DFT results

MoAl2Cu [Pmmm]
functional: PET-OMat-S (machine-learned potential)
incompressibility: 136 GPa

Be2Si2P3Bi [C2]
functional: GGA-PBEsol
heat of formation: -0.14 eV/atom

CaRh3SiGe [P-6m2]
functional: optB88-vdW
remark: doubtful
D(E) averaged from about 0.2 eV below to about 0.2 eV above E_F: 0.308 states/eV per atom

Cs2Na3LiAsP [Pm]
functional: WC
orientationally averaged effective hole mass (harmonic average): 0.982 m_0
Cs2Na3LiAs2–Cs2Na3LiP2 mixing energy (Pm endmembers as reference): 2.081 meV/atom